DFT results

Formula & Symmetry & Case & Theory & Remark & Result \\
\hline
C$_2$Hf$_2$TiW$_3$ & P3m1, #156 & - & BLYP & - & N(E) within ~0.2 eV of E$_F$ 0.957 states/eV per atom \\
As$_2$AuLaZn & P3m1, #156 & - & PBEsol & - & N(E) within ~0.2 eV of E$_F$ 0.065 states/eV per atom \\
Co$_2$Rh$_3$Ru$_3$ & Pmm2, #25 & +4.5% [010]/[001] shear strain & PBEsol & - & N(E) within ~0.2 eV of E$_F$ 1.225 states/eV per atom; spin polarisation near the Fermi level 3.42 %; largest atomic spin magnetic moment 1.230 Bohr magnetons; strain energy E$_s$ 8.096 meV/atom; shear stress σ$_s$ 4.579 GPa \\
AuCuPd$_2$Sn$_4$ & P-3m1, #164 & - & HSE06 & doubtful & N(E) within ~0.2 eV of E$_F$ 0.301 states/eV per atom \\